Calculated properties

amorphous InGaZnO₄ with a low mass density of 4.75 g cm⁻³, O atom (bonded to 1 In, 1 Ga and 1 Zn; 3.36 Å from the defect) at an O vacancy holding one H (charge -1; as H on metal; the missing O was bonded to 2 In, 1 Ga and 1 Zn; nearest metals Ga at 1.7 Å, Zn at 2.6 Å, In at 2.6 Å, In at 3.0 Å and Zn at 3.4 Å); DFT-r2SCAN (remark: such values missed their lab check; a learned potential made the glass; it may ionize in a larger cell; metals trap two of the electrons, and in HSE06 such forms are almost never as stable as charge +1; includes a lasting rearrangement of the glass); ¹⁷O QCC (C_Q): 5.60 MHz; asymmetry parameter η of the electric field gradient tensor: 0.16